{"formula": "rhombohedral Al₃GaPd₄", "sg": "R3", "xc": "r²SCAN+rVV10+SOC", "near-Fermi-level density of states (DOS, window half-width ≈ 0.4 eV) [states/eV per atom]": 0.260}
{"formula": "hexagonal In₂PtY₆", "sg": "P6̄2m", "case": "neutral Pt interstitial, supercell of 27 atoms", "xc": "r2SCAN", "near-Fermi-level density of states (DOS, window half-width ≈ 0.4 eV) [states/eV per atom]": 1.061}
{"formula": "hexagonal CoNi₃", "sg": "P6₃/mmc", "xc": "r2SCAN", "near-Fermi-level density of states (DOS, window half-width ≈ 0.4 eV) [states/eV per atom]": 1.194, "spin polarization near the Fermi level [%]": -77.08, "polycrystalline shear modulus in the Voigt-Reuss-Hill approximation [GPa]": 85.46, "Hill Young's modulus EH [GPa]": 227.1, "C11 [GPa]": 358.6, "C12 [GPa]": 181.0}
{"formula": "Ba5V5O14", "sg": "P-3m1", "case": "Y substituting for Ba (9-fold site), 1 in 5", "xc": "MS0", "near-Fermi-level density of states (DOS, window half-width ≈ 0.4 eV) [states/eV per atom]": 0.291, "spin polarization near the Fermi level [%]": 98.59, "total magnetic moment per cell [Bohr magnetons]": 8, "maximum atom-resolved spin moment [Bohr magnetons]": 2.261}
{"formula": "trigonal In₃AgAuPdY₃", "sg": "P3", "case": "neutral In-on-Y antisite, supercell of 27 atoms", "xc": "HSE12", "near-Fermi-level density of states (DOS, window half-width ≈ 0.4 eV) [states/eV per atom]": 0.325}
{"formula": "tetragonal Sn₂GaAs", "sg": "I4̄2d", "xc": "PBEsol", "near-Fermi-level density of states (DOS, window half-width ≈ 0.4 eV) [states/eV per atom]": 0.096, "polycrystalline shear modulus in the Voigt-Reuss-Hill approximation [GPa]": 25.60, "Hill Young's modulus EH [GPa]": 65.43, "C11 [GPa]": 72.15, "C12 [GPa]": 38.01, "C13 [GPa]": 37.07}
{"formula": "hexagonal InNi₃", "sg": "P6₃/mmc", "case": "In-site vanadium, V doping level: 25%", "xc": "TASK", "remark": "doubtful: the average over energy may be far from the value at the Fermi level itself, and can even change the other way", "near-Fermi-level density of states (DOS, window half-width ≈ 0.4 eV) [states/eV per atom]": 0.965}
{"formula": "tetragonal Ga₂CuSc₂", "sg": "P4/mbm", "case": "neutral Cu vacancy, supercell of 30 atoms", "xc": "HSEsol", "near-Fermi-level density of states (DOS, window half-width ≈ 0.4 eV) [states/eV per atom]": 0.485}
{"formula": "rhombohedral InZnPd₄Sc₂", "sg": "R3̄m", "case": "In-site Sn, sublattice concentration 1/4", "xc": "r²SCAN+SOC", "near-Fermi-level density of states (DOS, window half-width ≈ 0.4 eV) [states/eV per atom]": 0.486}
{"formula": "orthorhombic Pt₂Nb", "sg": "Immm", "case": "Nb-site Ag, sublattice concentration 1/9", "xc": "HSE06", "near-Fermi-level density of states (DOS, window half-width ≈ 0.4 eV) [states/eV per atom]": 0.463}
{"formula": "monoclinic MoScCa₂O₆", "sg": "C2/m", "case": "Mo-site Ta, sublattice concentration 1/4", "xc": "PBEsol", "near-Fermi-level density of states (DOS, window half-width ≈ 0.4 eV) [states/eV per atom]": 0.302, "spin polarization near the Fermi level [%]": 49.00, "total magnetic moment per cell [Bohr magnetons]": 2.636, "maximum atom-resolved spin moment [Bohr magnetons]": 0.607}
{"formula": "monoclinic AuRh₂Mg₈", "sg": "C2/m", "xc": "LDA", "near-Fermi-level density of states (DOS, window half-width ≈ 0.4 eV) [states/eV per atom]": 0.352}
{"formula": "WRh2", "sg": "Fmmm", "xc": "HSE06", "near-Fermi-level density of states (DOS, window half-width ≈ 0.4 eV) [states/eV per atom]": 0.533}
{"formula": "monoclinic Zr₆Ba₂O₁₃", "sg": "C2/m", "case": "neutral O vacancy (site 1 of 7), supercell of 42 atoms", "xc": "vdW-DF2", "near-Fermi-level density of states (DOS, window half-width ≈ 0.4 eV) [states/eV per atom]": 0.151}
{"formula": "rhombohedral Au₃Ni₈Sc", "sg": "R3m", "case": "neutral Au vacancy (next to 1 Au, 12 Ni and 3 Sc), supercell of 36 atoms", "xc": "vdW-DF2", "near-Fermi-level density of states (DOS, window half-width ≈ 0.4 eV) [states/eV per atom]": 1.133}
{"formula": "tetragonal Al₄ZnFe₃", "sg": "P4/mmm", "case": "Zn-site Ga, sublattice concentration 1/4", "xc": "PBEsol", "near-Fermi-level density of states (DOS, window half-width ≈ 0.4 eV) [states/eV per atom]": 0.785, "total magnetic moment per cell [Bohr magnetons]": 0.002, "maximum atom-resolved spin moment [Bohr magnetons]": 0.001}